Simulation summary

r²SCAN predicts that the (102) surface of AgCuZnSiTe4 (I-4) has a surface energy σ of 0.33 J/m2.

r²SCAN gives the (100) Ba24Sn7RuO40 surface (C2) a surface energy σ of 0.74 J/m2.

r²SCAN predicts that the (112) surface of SrCa7Ti8O24 (I-4m2) has a surface energy σ of 1.48 J/m2.

r²SCAN gives the (110) surface of Ti4Ni2O (Fd-3m) a surface energy σ of 2.45 J/m2.

r²SCAN predicts that the (001) surface of Zr6Co2N (C2/m) has a surface energy σ of 1.70 J/m2.

r²SCAN gives the (30-31) ScBe5 surface (P6/mmm) a surface energy σ of 2.45 J/m2.

r²SCAN gives the (110) surface of Ru3Ge7 (Im-3m) a surface energy σ of 1.27 J/m2.

r²SCAN predicts that the (01-12) NiGe(BO3)2 surface (R-3) has a surface energy σ of 1.17 J/m2.